Calculated properties

Task: estimate the r2SCAN+rVV10 result for a polar o-phase (Pca21) ZrO2 (001) film with 6 layers of metal ions and vacuum on both sides (polar along c, added Cl⁻/H⁺ ion pairs at 1 per 27 Å² cell, anion on the positive face and cation on the negative) (remark: not checked against measurements).
Answer: ECoN in cation layer 1 (numbered from the positive face of the polarization) 5.5, ECoN in cation layer 2 (numbered from the positive face of the polarization) 7.1, ECoN in cation layer 3 (numbered from the positive face of the polarization) 6.8, ECoN in cation layer 4 (numbered from the positive face of the polarization) 6.8, ECoN in cation layer 5 (numbered from the positive face of the polarization) 6.6 and ECoN in cation layer 6 (numbered from the positive face of the polarization) 5.7